Within r2SCAN+rVV10 on rescaled rev-vdW-DF2 geometries, W-doped stepped Rh(211) (one dopant atom on the Rh site 2.2 Å below the surface) (remark: the same calculation in rev-vdW-DF2 missed its lab check on pure metals; the slab may have a lower magnetic state) is found to have a substitution energy of W for Rh relative to bulk W and bulk Rh of -1.27 eV and an impurity segregation energy, E(this site) − E(same site type 4.5 Å deep) of -0.41 eV.
Within PBE0-D3(BJ)//ωB97X-D3(BJ), the gas-phase dissociative electron attachment e⁻ + SiCl(NHMe) → Si(NHMe) + Cl⁻ (remark: not checked against measurements) is found to have a thermodynamic threshold (T = 0 K) of 0.94 eV.